Calculations on the gas-phase reaction Ge(mmp)2 → Ge(mmp) + mmp (mmp: 1-methoxy-2-methyl-2-propoxo) with CCSD(T)//PBE0-D3(BJ) (remark: not checked against measurements) yield a bond dissociation enthalpy at 298 K of 413.3 kJ/mol.
With RPBE//rev-vdW-DF2, we obtain for CH2CH2OH* → CH2CHOH* + H* on Rh(111) (remark: not checked against measurements) a reaction energy (each species adsorbed separately) of -0.11 eV.
With r²SCAN + spin-orbit coupling, we obtain for YNiSi [No. 62] (r²SCAN meta-GGA geometry, axes labelled c, a, b from longest to shortest) a product ρλ of resistivity and mean free path (constant mean free path, along a) of 24.7 ×10⁻¹⁶ Ω m², a product ρλ of resistivity and mean free path (constant mean free path, along b) of 9.86 ×10⁻¹⁶ Ω m², a product ρλ of resistivity and mean free path (constant mean free path, along c) of 22.1 ×10⁻¹⁶ Ω m² and a product ρλ of resistivity and mean free path (constant mean free path, from the conductivity's mean over directions) of 16.0 ×10⁻¹⁶ Ω m².
With r2SCAN meta-GGA, we obtain for Pca2₁ Hf0.5Zr0.5O2 with 6.25% Er on cation sites, compensated by vacancies on 1.56% of O sites ((001) film with ε_xx = ε_yy = 0% in the film plane, one quasirandom Hf15Zr15Er2O63 supercell, monodomain, index 1 for the long axis, index 3 for the polarization direction relative to fluorite) (remark: not checked against measurements) a piezoelectric constant d33,f of a clamped film (along its normal) of -3.24 pm/V.
Calculations on the ligand transfer O* + Hhfac → O-H* + hfac*, which hands hfac to a top Mo atom (originally bonded to 6 O) on clean α-MoO3(010) surface (1.29 nm^2 surface supercell) with HSE06-D3(BJ)//r²SCAN+rVV10 (remark: not checked against measurements; a surface atom is also pulled from its site; the slab may be too thin) yield a reaction energy (from the separated reactants to the product) of 0.43 eV.
With rev-vdW-DF2, we obtain for cyclo[CCH2CH2CHCHCHCH2CH](ads) on IrAl(110), Al/Ir-terminated a shortest bond from adsorbate C to surface Ir of 2.08 Å, a shortest bond from adsorbate C to surface Al of 2.23 Å, a shortest bond from adsorbate H to surface Ir of 1.82 Å, a longest C-C bond length within the adsorbate of 1.55 Å and a C-H bond length within the adsorbate of 1.22 Å.
Calculations on CaF2 [Fm-3m] (fluorite-type structure, in shear on (001) along [100], other stresses relaxed) with DFT (PBEsol) (remark: not checked against measurements; in r2SCAN an instability sets in before the peak) yield an engineering shear strain at the peak stress of 42 %.
Calculations on a Si atom (bonded to 2 C and 2 N, and to N of the surface) of intact adsorbed SiMe2(NMe2)2 on TaN(100) (cubic, clean, distorted) (coverage 0.65 × 10¹⁴ cm⁻²) with PBEsol ΔSCF on r²SCAN+rVV10 geometries (remark: its lab check passed, but had no case like this; the thin slab distorts; the surface is metastable, as it has a lower form; partly dissociated, with a bond stretched by over 18%; the slab is probably too thin, so it may be 0.4 eV off) yield a core-level Si 2p3/2 binding energy (from the Fermi level, calibrated to one measured line) of 101.63 eV.
With r²SCAN-D4/SMD//B3LYP-D4 with no outer waters, we obtain for the aqueous equilibrium [Mn(HO2)2(H2O)4] + HO2⁻ ⇌ [Mn(HO2)3(H2O)3]⁻ + H2O (ligand, in any protonation state: peroxide) (remark: the same calculation in ωB97M-V/SMD missed its lab check; the method's mean absolute error on like measurements is 8.8 log units) a log10 of the binding constant at 25 °C of 6.9.
Calculations on a slab model of the antipolar orthorhombic Pbca Hf0.5Zr0.5O2 (001) surface (free-standing, 5 cation layers) (indexed with a = 10.0 Å, b = 5.2 Å, c = 5.1 Å, alternating Hf/Zr layers, no adsorbates) with r²SCAN+rVV10 (remark: not checked against measurements) yield an effective coordination number in cation layer 1 (counted from the surface, mean of both faces) of 5.0, an effective coordination number in cation layer 2 (counted from the surface, mean of both faces) of 6.7 and an effective coordination number in cation layer 3 (counted from the surface, mean of both faces) of 6.8.
Calculations on the ligand transfer F* + Si(CH3)4 → CH3* + SiF(CH3)3, which hands CH3 to a top Al atom (originally bonded to 4 F and 2 O) on amorphous AlOF (1.39 nm² cell) with HSE06-D3(BJ)//r²SCAN+rVV10 (remark: r2SCAN+rVV10 missed its lab check on barriers; one site of one small amorphous model; the starting site has a lower form) yield an activation barrier (from the adsorbed state) of 2.11 eV, a transition-state energy (relative to the separated reactants) of 1.42 eV, a reverse barrier (from the adsorbed products) of 1.01 eV and an overall barrier (largest rise from any state to a later one, desorption included) of 2.11 eV.
Calculations on a P dopant on a N site (P_N) in beta-silicon nitride (charge -1, spin 1/2, on the N site with 3 Si at a mean 1.74 Å, about C1 symmetry, nucleus: Si with 4 N at 1.73 to 1.75 Å, 3.16 Å from the atom with the most spin) with r²SCAN on HSE06 geometries (remark: this charge is never the stable one) yield a net spin on the atom (in its Voronoi cell) of 0.023 electrons.
With r²SCAN+rVV10, we obtain for a short-circuited metal-insulator-metal stack (metal: Rh(111), insulator: wurtzite GaN(0001)) (t_FE = 8 cation layers, Rh (fcc) strained to the FE, abrupt interfaces, single domain, P pointing toward higher layer numbers) (remark: not checked against measurements) an out-of-plane polar cation-anion offset in cation plane 7 of 0.64 Å and an out-of-plane polar cation-anion offset in cation plane 8 of 0.70 Å.
With scalar-relativistic r²SCAN, we obtain for an isolated pair of neutral Ne and Ti atoms (lowest electronic state found) a highest occupied orbital energy (0.4 Å apart) of -4.46 eV, a highest occupied orbital energy (0.45 Å apart) of -4.20 eV, a highest occupied orbital energy (0.5 Å apart) of -4.10 eV, a highest occupied orbital energy (0.6 Å apart) of -3.18 eV, a highest occupied orbital energy (0.7 Å apart) of -2.57 eV and a highest occupied orbital energy (0.8 Å apart) of -3.81 eV.
Calculations on the reaction O-H* + MoCl5 → O-MoCl4* + HCl at a full inhibitor layer of ethanol (bound by EtOH + OH* → C2H5O* + H2O; 4.1 per nm²), less one molecule per cell, on amorphous TiO2 surface bearing 4.1 OH groups per nm² (supercell area 1.46 nm², p_gas = 10 Pa) with transition-state theory on optB88-vdW//r²SCAN+rVV10 (remark: not checked against measurements; from a constrained structure, not a true saddle; one patch of a glass that a learned potential made; the products lie above the transition state; with estimated vibrations) yield a log10 of the rate constant of the reaction from the adsorbed state in s⁻¹ (400 °C) of 5.3.
Calculations on the gas-phase bond fission of AlOBr yielding AlO + Br with PBE0-D3(BJ)//ωB97X-D3(BJ) (remark: not checked against measurements) yield a bond dissociation energy at 0 K of 3.64 eV.